Crystal, Space group, Functional, Remark, E − E(Pc) [meV per atom]
HfZrO4, "I4_1/a, no. 88", LAK, doubtful: it includes the strain energy of another functional's geometry, 38.94
M-type LuTaO4, C2/c, SevenNet-0 (machine-learned potential), -, -16.56
VNbO4, "Cmmm, no. 65", SCAN, doubtful: it includes the strain energy of another functional's geometry, 37.39
MgZnO2, "R-3m, no. 166", PET-MAD-S 1.6 (machine-learned potential), -, -4.31